crystal  symmetry  system  method  summed spin population Σρ(Ge) [electrons]  summed spin population Σρ(N) [electrons]  summed spin population Σρ(O) [electrons]
rutile GeO2  P42/mnm  N on O's site next to N on O's site, charge -1, spin 1/2, about C1 symmetry  r2SCAN on HSE06 geometries  -0.02  0.91  0.11